With AK13, we obtain for Ti3Pt2NiSi3 (space group P3m1) (uniaxially strained by -2% along [11-20]) a hole mass (harmonic mean over directions) of 0.968 m_e.